With the study of doping limits (r2SCAN+rVV10, against HSE06's band edges), we obtain for NaLiNb2Te4 [Pnnm] a depth of the n-type pinning level below the bottom of the conduction band of 1.12 eV and a p-type doping limit above the VBM of -0.89 eV.
Calculations on Cu2ZnSiTe3S [Cm] with the study of doping limits (r2SCAN, against HSE06's band edges) yield a depth of the n-type pinning level below the bottom of the conduction band of 0.78 eV and a p-type doping limit above the VBM of -0.16 eV.
With the study of doping limits (r2SCAN, against HSE06's band edges), we obtain for YAl3O6 [C2/c] a depth of the n-type pinning level below the bottom of the conduction band of 0.39 eV and a p-type doping limit above the VBM of 1.12 eV.
Calculations on ordered Mg0.2Cd0.8Se [I-4] with the study of doping limits (r2SCAN+rVV10, against HSE06's band edges) yield a depth of the n-type pinning level below the bottom of the conduction band of -0.67 eV, a p-type doping limit above the VBM of 0.05 eV and a minimum of the electron and hole doping limits of -0.67 eV.
With the study of doping limits (r2SCAN+rVV10, against HSE06's band edges), we obtain for Ac3SbAsN [Pnma] a depth of the n-type pinning level below the bottom of the conduction band of -1.16 eV and a p-type doping limit above the VBM of 0.04 eV.
Calculations on TiGeSi10N16 [Pm] with the study of doping limits (r2SCAN, against HSE06's band edges) yield a depth of the n-type pinning level below the bottom of the conduction band of -0.43 eV.
With the study of doping limits (r2SCAN+rVV10, against HSE06's band edges), we obtain for Y2SeS2 [Immm] a depth of the n-type pinning level below the bottom of the conduction band of -0.77 eV and a p-type doping limit above the VBM of 0.96 eV.
Calculations on beryllium selenide [P42/mnm] with the study of doping limits (r2SCAN, against HSE06's band edges) yield a depth of the n-type pinning level below the bottom of the conduction band of 0.83 eV and a p-type doping limit above the VBM of -0.58 eV.
With the study of doping limits (r2SCAN, against HSE06's band edges), we obtain for ordered Sn0.125Ge0.125Si0.75 [R3m] a depth of the n-type pinning level below the bottom of the conduction band of -1.15 eV.